DFT results

## alpha-aluminium oxide, complex formed by a silicon substitutional on aluminum and a calcium substitutional on aluminum, charge +1, spin 1/2, about C1 symmetry, nucleus: Al with 6 O at 1.80 to 2.18 Å, 2.18 Å from the atom with the most spin
DD-PBE0 on HSE06 geometries results
e²qQ/h of ²⁷Al: -6.88 MHz
Voronoi spin population of the atom: -0.008 electrons

## wurtzite aluminium nitride, complex formed by a lithium substitutional on aluminum and a beryllium substitutional on aluminum, charge -1, spin 1, about C1 symmetry, nucleus: Al with 4 N at 1.85 to 1.92 Å, 3.09 Å from the atom with the most spin
DD-PBE0 on HSE06 geometries results
remark: the sign means little, as η is near 1
e²qQ/h of ²⁷Al: 6.52 MHz